DFT results

Crystal, Symmetry, Case, Theory, Remark, Result
O2(ads) → 2 O(ads) on Cu(111), -, -, harmonic transition-state theory on RPBE//rev-vdW-DF2, -, "log10(kf/s⁻¹) at 200 °C 11.9; log10(kf/s⁻¹) at 300 °C 12.1; log10(kf/s⁻¹) at 400 °C 12.3; 300 °C reverse rate constant per site at unit coverages, log10(k/s⁻¹) -7.8; log10 of the reactive sticking coefficient at 300 °C -3.1"
the reaction Mo(PhEt)* + O* → Mo* + cyclo[C(CH2CH3)(O)CHCHCHCHCH]* on Mo(321), -, PhEt: ethylbenzene, optB88-vdW//rev-vdW-DF2, "the same calculation in rev-vdW-DF2 missed its lab check; the saddle is only one stage's, and another may be higher; the barrier may be too low, as DFT didn't follow the whole path; DFT didn't follow the whole path", E_act vs. separately adsorbed reactants 2.37 eV
gaseous AsBr2, -, name: arsenic dibromide, ωB97X-D3(BJ), -, net atomic charge of arsenic in the Hirshfeld scheme 0.20 e; charge on each bromine atom by Hirshfeld partitioning -0.10 e; spin population (Hirshfeld) of the arsenic atom 0.79; Hirshfeld spin population per Br atom 0.11
organosilicate glass (SiCOH) with one methyl group to three Si (modelled as Si30C10O55H30), -, "one HCl molecule, at one cell's lowest site, centred 2.93 Å from the nearest atom of the undisturbed glass, closest contact H to O 1.93 Å", PBE0-D3(BJ) on r²SCAN+rVV10 geometries, not checked against measurements; the glass is a bond-switching model, "ΔE_sol (free gas → dissolved state, negative if exothermic) -0.44 eV"
a-InGaZnO4 (cooling rate 3 K/ps), -, "Ga atom (bonded to 5 O at 1.86 to 1.98 Å), pristine, quenched model 3", HSE06 on r²SCAN geometries, such values missed their lab check; a learned potential made the glass, C_Q (e²qQ/h) of ⁷¹Ga 18.7 MHz
Co(0001) (clean surface), -, "surface Co atom (bonded to H and 9 Co, and to Si of the adsorbate; 0.1 Å above the adsorbate-free surface's top heavy atom; one of 3 alike) beside reacted SiH4 (split into SiH3 (on Co) and H (on Co)), 1.19 nm⁻² coverage", r²SCAN ΔSCF on r²SCAN+rVV10 geometries, "its lab check passed, but had no case like this; other products may be lower; about the mean of a spin-split line", Co 2p3/2 CLS relative to the substrate component 0.04 eV; ΔBE_initial(Co 2p3/2) vs. substrate peak -0.12 eV; core-hole screening contribution to the Co 2p3/2 BE shift relative to the substrate signal 0.16 eV
Cu2O(100) with 5.6 bridging OH per 100 Å² (model for the native oxide on copper), -, "bis(ethylcyclopentadienyl)ruthenium adsorbed on a full inhibitor layer of acetic acid (bound by AcOH + OH* → C2H3O2* + H2O; 5.6 per nm²), less one molecule per cell,, 1.43 nm² of surface per supercell", HSE06-D3(BJ)//r²SCAN+rVV10, not checked against measurements, E_ads of the molecule (negative = bound) -0.80 eV
two-atom system of uncharged Mn and Sr in free space, -, "lowest-lying state found, unrestricted orbitals", scalar-relativistic Hartree-Fock, unlike r2SCAN's, net number of unpaired electrons at 2.8 Å 7; net number of unpaired electrons at 3 Å 7
protolytic elimination of HI from TiI4 + HCl to form TiClI3 in the gas phase, -, -, transition-state theory with Eckart tunneling on ωB97M-V//ωB97X-D3(BJ), this method missed its lab check on rates, log10 of the reaction efficiency k/k_coll at 100 °C in the high-pressure limit -11.4; log10 of the reaction efficiency k/k_coll at 200 °C in the high-pressure limit -9.5; log10 of the reaction efficiency k/k_coll at 300 °C in the high-pressure limit -8.3; log10 of the reaction efficiency k/k_coll at 400 °C in the high-pressure limit -7.4
3C-silicon carbide, -, "C-site Zr (Zr_C), neutral, off-site Zr, vacancy–interstitial-like, defect concentration 1×10²⁰ cm⁻³", r²SCAN + T-matrix and Boltzmann transport, this method missed its lab check; may not be converged in the phonon mesh, 300 K lattice thermal conductivity with phonon MFPs boundary-limited to 20 nm 25.0 W/mK; 300 K lattice thermal conductivity with phonon MFPs boundary-limited to 100 nm 46.2 W/mK; 300 K lattice thermal conductivity with phonon MFPs boundary-limited to 1000 nm 65.4 W/mK
HfZrO4 (HZO), P2_1, "Zr-site As (As_Zr), ordered phase of the alloy", r²SCAN with HSE06 band edges, this method missed its lab check on levels, no-phonon line energy for electron trapping by the defect in charge state +1 2.89 eV; Franck–Condon relaxation energy on electron trapping by the +1 charge state 1.98 eV; average vibrational quantum for electron capture by a centre of charge +1 51 meV; lower bound to the Huang-Rhys S factor for electron capture at a centre in charge state +1 38.9; configuration-coordinate crossing-point barrier for electron capture by the +1 charge state 0.10 eV; emission linewidth at 300 K for electron capture by the +1 charge state 0.86 eV
cyclo[CH2CH2CHCHCH] adsorbed on Si-terminated C49-TiSi2(021) (axes a < c < b), -, -, RPBE//rev-vdW-DF2, the same calculation in rev-vdW-DF2 missed its lab check, "formation energy (reference species: CH4(g), H2(g)) 5.94 eV"